Simulation summary

When a surface F atom (bonded to Hf; 0.5 Å below the adsorbate-free surface's top heavy atom) beside intact adsorbed SiH3(NiPr2) on fluorinated monoclinic HfO2(-111) surface (18.3 F/nm²) (0.76 nm⁻² coverage) is calculated with HSE06 ΔSCF on r2SCAN+rVV10 geometries (remark: its lab check passed, but had no case like this; the surface is metastable, as it has a lower form; a bond of the surface opens), the binding energy Eb of the fluorine 1s level with respect to the vacuum level of the surface without adsorbates (calibrated to one measured line) is 691.14 eV.
We ran r2SCAN ΔSCF on r2SCAN+rVV10 geometries on an F atom (bonded to Ga of the surface; F-surface Ga 1.76 Å) of reacted NF3 (split into FN (on As and Ga) and 2 × F (on Ga)) on clean GaAs(110) surface (0.74 nm⁻² coverage) (remark: its lab check passed, but had no case like this; other products may be lower) and found that its binding energy Eb of the fluorine 1s level with respect to the vacuum level of the surface without adsorbates (calibrated to one measured line) is 688.48 eV.
When an F atom (in F2Si; bonded to Si; one of 2 alike) of reacted SiF2 (turned into CH3F2Si (with CH3 from the slab, on Si)) on α-cristobalite SiO2(101) with 2.4 OSiMe3 and 2.4 OH per nm² (coverage 0.61 per nm²) is calculated with PBEsol ΔSCF on r2SCAN+rVV10 geometries (remark: its lab check passed, but had no case like this; one of several forms of this termination; other products may be lower), the binding energy Eb of the fluorine 1s level with respect to the vacuum level of the surface without adsorbates (calibrated to one measured line) is 691.26 eV.
When an F atom (bonded to C; F-C 1.30 Å; one of 2 alike) of intact adsorbed hexafluorobutadiene on bare β-Si3N4(0001) (coverage 0.67 per nm²) is calculated with HSE06 ΔSCF on r2SCAN+rVV10 geometries (remark: its lab check passed, but had no case like this; the surface is metastable, as it has a lower form; at best metastable, as a reacted form is lower; less sure, as electrons probably drifted into a level that the hole pulls down), the binding energy Eb of the fluorine 1s level with respect to the vacuum level of the surface without adsorbates (calibrated to one measured line) is 695.04 eV.
When an F atom (bonded to Mo, and to Si of the surface; one of 3 alike) of intact adsorbed MoF6 on bare CoSi2(111) slab whose topmost trilayer is Si–Co–Si (0.91 nm⁻² coverage) is calculated with r2SCAN ΔSCF on r2SCAN+rVV10 geometries (remark: its lab check passed, but had no case like this; partly dissociated, with a bond stretched by over 18%; at best metastable, as a reacted form is lower), the EB(F 1s) (EF = 0, calibrated to one experimental line) is 685.69 eV.
When an F atom (bonded to Ti of the surface; accepting an H bond from N; one of 2 alike) of reacted F2 (split into 2 × F (on Ti)) on fully NH-covered TiN(111), with NH on the N sites that continue the bulk lattice (1.08 nm⁻² coverage) is calculated with r2SCAN ΔSCF on r2SCAN+rVV10 geometries (remark: its lab check passed, but had no case like this; an idealized termination; other products may be lower), the EB(F 1s) (EF = 0, calibrated to one experimental line) is 683.89 eV.
We ran HSE06 ΔSCF on r2SCAN+rVV10 geometries on an F atom (in F5W; bonded to W) of the adsorbed product of the step O-H* + WF6 → O-WF5* + HF on amorphous Al2O3 with 7.2 OH per nm² (coverage 0.90 per nm²) (remark: its lab check passed, but had no case like this; one small patch, and a learned potential made the glass; the surface is metastable, as it has a lower form; the product may have lower forms; less sure, as electrons probably drifted into a level that the hole pulls down) and found that its binding energy Eb of the fluorine 1s level with respect to the vacuum level of the surface without adsorbates (calibrated to one measured line) is 690.41 eV.
When an F atom (bonded to C; one of 2 alike) of intact adsorbed CHF3 on clean (100) facet of the cubic polymorph of TaN (distorted structure) (0.65 nm⁻² coverage) is calculated with PBEsol ΔSCF on r2SCAN+rVV10 geometries (remark: its lab check passed, but had no case like this; the thin slab distorts; the surface is metastable, as it has a lower form; the slab is probably too thin, so it may be 0.4 eV off; the hole is probably overscreened in this small cell), the EB(F 1s) (EF = 0, calibrated to one experimental line) is 689.71 eV.
When an F atom (bonded to C; one of 6 alike) of intact adsorbed octafluorocyclobutane on clean monoclinic ZrO2(-111) slab (0.75 nm⁻² coverage) is calculated with PBEsol ΔSCF on r2SCAN+rVV10 geometries (remark: its lab check passed, but had no case like this), the binding energy Eb of the fluorine 1s level with respect to the vacuum level of the surface without adsorbates (calibrated to one measured line) is 694.28 eV.
When an F atom (in F3Si; bonded to Si, and to Ta of the surface; one of 2 alike) of reacted SiF4 (split into F3Si (on Ta) and F (on Ta)) on clean Ta(110) surface (0.81 nm⁻² coverage) is calculated with RPBE ΔSCF on r2SCAN+rVV10 geometries (remark: its lab check passed, but had no case like this; other products may be lower), the EB(F 1s) (EF = 0, calibrated to one experimental line) is 685.78 eV.
We ran LAK ΔSCF on r2SCAN geometries on an added F atom (bonded to 5 Ti at 2.27 to 2.34 Å; in the electrode's outer plane) at F on N's site (in the electrode's outer plane) in a stack of metal-insulator-metal stack of monoclinic (010) HfO2 with (001) TiN electrodes (remark: atoms' shifts narrowly missed their lab check; one small model of the interface; the stack has a lower, rebuilt form; the oxide's binding energies are probably too high) and found that its F 1s core-electron binding energy (CEBE) from the Fermi level, with one-line calibration to experiment is 686.43 eV.
We ran r2SCAN ΔSCF on r2SCAN+rVV10 geometries on an F atom (bonded to Ga of the surface) of reacted hexafluorobutadiene (split into F (on Ga) and C4F5 (on Ga and O)) on pristine β-Ga2O3(010) (0.73 nm⁻² coverage) (remark: its lab check passed, but had no case like this; the surface is metastable, as it has a lower form; other products may be lower) and found that its binding energy Eb of the fluorine 1s level with respect to the vacuum level of the surface without adsorbates (calibrated to one measured line) is 689.88 eV.